{"compound": "KLa₂O₆Ta", "space_group": "P2₁/c", "method": "DFT-PBEsol", "conduction-band effective mass [m_0]": 0.93}
{"compound": "Co₆Cu", "space_group": "Cmcm", "method": "MS2", "electronic density of states near the Fermi level (within about 0.4 eV) [states/eV per atom]": 0.827, "spin polarization near the Fermi level [%]": -62.87, "max. atomic spin moment m_s [μ_B]": 1.850}
{"compound": "WC-type NbN", "space_group": "P-6m2", "system": "+1.2% shear strain between [1-100] and [11-20]", "method": "DFT-PBEsol", "mean nearest-neighbour (NN) spacing [Å]": 2.211, "shortest bond length from N to its first coordination sphere [Å]": 2.211, "maximum first-shell N–neighbour separation r_max [Å]": 2.220}
{"compound": "cubic HfO₃Sr", "space_group": "Pm3̄m", "method": "MACE-MPA-0 (machine-learned potential)", "arithmetic mean of the Voigt and Reuss shear moduli [GPa]": 98.94, "Young's modulus (Voigt–Reuss–Hill average) [GPa]": 247.1, "C11 [GPa]": 333.0, "C12 [GPa]": 79.19, "C44 [GPa]": 83.70, "polycrystalline Poisson's ratio ν (Hill average)": 0.249, "experiment": "HfO3Sr (orthorhombic perovskite, Pnma): shear modulus 87.9 GPa (ceramic, 298 K, 91% dense, ultrasonic pulse-echo); HfO3Sr (perovskite, Pnma): Young's modulus 194 GPa"}